crystal	symmetry	theory	remark	energy of mixing from RbCsMgCl4 and RbCsMgBr4 in the I4mm structure [meV/atom]
RbCsMgBr3Cl	Imm2	DFT-HSE06	doubtful: it includes the strain energy of another functional's geometry	-5.940